DFT results

TiNbCrMn (F$\bar{4}$3m) | r²SCAN | N(E$_{F}$) 0.94 per eV per atom
Ba$_{7}$Ga$_{4}$As$_{9}$ (Pmmn) | r²SCAN+rVV10 | N(E$_{F}$) 0.033 per eV per atom
Sc2TiAl3 (Imma) | r²SCAN | N(E$_{F}$) 0.49 per eV per atom
Y2Mg2Cu (Ibam) | r²SCAN | N(E$_{F}$) 0.69 per eV per atom
EuFe$_{2}$B$_{6}$ (Immm) | r²SCAN | N(E$_{F}$) 0.25 per eV per atom
Pd7Cu4Sn (P-3m1) | r²SCAN | N(E$_{F}$) 0.37 per eV per atom
SrMg$_{2}$Au$_{4}$Al (R$\bar{3}$m) | r²SCAN | N(E$_{F}$) 0.40 per eV per atom
La$_{3}$Ni$_{7}$Ga$_{4}$ (C2/m) | r²SCAN | N(E$_{F}$) 0.53 per eV per atom
HgSn$_{2}$Bi$_{2}$ (C2/m) | r²SCAN+rVV10 | N(E$_{F}$) 0.48 per eV per atom
Sr$_{2}$Pd$_{3}$Sb$_{2}$As (Immm) | r²SCAN | N(E$_{F}$) 0.29 per eV per atom
Ti$_{4}$Zn$_{2}$In$_{5}$ (P2/m) | r²SCAN | N(E$_{F}$) 0.31 per eV per atom
La$_{8}$Sb$_{3}$AsTe$_{4}$ (R$\bar{3}$m) | r²SCAN+rVV10 | N(E$_{F}$) 0.42 per eV per atom